Calculated properties

At the HSE06-D3(BJ)//r2SCAN+rVV10 level, the reaction MoF6 → MoF5* + F* at a full inhibitor layer of butylphosphonic acid (bound by BuPO3H2 + OH* → PC4H10O3* + H2O; 3.4 per nm²) on amorphous SiO2 film surface with an areal OH density of 4.1/nm² (1.45 nm² cell) (remark: not checked against measurements; an unconfirmed saddle; one patch of a glass that a learned potential made; the slab has a lower form) shows an apparent barrier (transition state vs. separated reactants) of 1.09 eV and an activation barrier relative to the adsorbed state of 1.72 eV. At the rev-vdW-DF2//r2SCAN+rVV10 level, the reaction MoF6 → MoF5* + F* at a full inhibitor layer of pyridine (bound by pyridine → C5H4N* + ½ H2; 4.7 per nm²), less one molecule per cell, on clean W(110) surface (1.48 nm² cell) (remark: not checked against measurements; from a constrained structure, not a true saddle; the inhibitors move aside, over an unknown barrier; the top may be a constrained point on the way into the layer) shows an apparent barrier (transition state vs. separated reactants) of -1.74 eV and a change in transition-state energy due to the inhibitor (inhibited − uninhibited, most favorable site on each) of 0.87 eV. According to optB88-vdW//r2SCAN+rVV10, the reaction [CH3O3S]* + HfCl4 → Cl* + [CH3O3S]HfCl3* at a full inhibitor layer of methanesulfonic acid (bound by MeSO3H → CH3SO3* + ½ H2; 5.7 per nm²), less one molecule per cell, on bare Ru(0001) (1.57 nm² cell) (remark: not checked against measurements; the top may be a constrained point on the way into the layer) has an apparent barrier (transition state vs. separated reactants) of -0.55 eV. At the r2SCAN+rVV10 level, the reaction O-H* + Ru(tmm)(CO)3 → O-Ru(CO)3(tmm·H)* (Ru(tmm)(CO)3 = tricarbonyl(trimethylenemethane)ruthenium) at a full inhibitor layer of 3-hexyne (bound by hexyne + H* → C6H11*; 2.5 per nm²), less one molecule per cell, on amorphous HfO2 with 6.7 OH per nm² (1.19 nm² cell) (remark: not checked against measurements; from a constrained structure, not a true saddle; one patch of a glass that a learned potential made; the true top may be higher) shows an apparent barrier (transition state vs. separated reactants) of 0.61 eV, an activation barrier relative to the adsorbed state of 1.39 eV and a change in transition-state energy due to the inhibitor (inhibited − uninhibited, most favorable site on each) of 0.31 eV. According to HSE06-D3(BJ)//r2SCAN+rVV10, the reaction N-H* + Hf(MeCp)2Me(OMe) → N-Hf(MeCp)2Me* + MeOH (Hf(MeCp)2Me(OMe) = methoxo(methyl)bis(methylcyclopentadienyl)hafnium) at a full inhibitor layer of acetic acid (bound by AcOH + NH2* → C2H3O2* + NH3; 4.3 per nm²) on amorphous Si3N4 with 4.3 NH2 and 4.3 NH per nm² (1.16 nm² cell) (remark: not checked against measurements; a spectator ligand has slipped on or left its metal; its edge-sharing tetrahedra may be unusually reactive; one patch of a glass that a learned potential made; the slab has a lower form) has an apparent barrier (transition state vs. separated reactants) of 1.63 eV, an activation barrier relative to the adsorbed state of 2.50 eV, a change in transition-state energy due to the inhibitor (inhibited − uninhibited, most favorable site on each) of 1.88 eV, an energy of the adsorbed products relative to the separated reactants of 1.27 eV and an overall reaction energy, separated reactants to separated products of 1.91 eV. According to optB88-vdW//r2SCAN+rVV10, the reaction [C2H5O]* + Hf(NMe2)4 → NMe2* + [C2H5O]Hf(NMe2)3 (Hf(NMe2)4 = tetrakis(dimethylamido)hafnium) at a full inhibitor layer of ethanol (bound by EtOH → C2H5O* + ½ H2; 6.7 per nm²), less one molecule per cell, on bare TiN(100) (1.78 nm² cell) (remark: not checked against measurements) has an apparent barrier (transition state vs. separated reactants) of 1.81 eV and an activation barrier relative to the adsorbed state of 2.71 eV.